Simulation summary

At the WC level, AgAl3As2Se2 [P-4m2, #115] shows a hole mass (harmonic mean over directions) of 0.307 m_e.
At the r²SCAN level, Ni3PdPt4Bi8 [P-3m1, #164] shows a volume of 22 Å³/atom.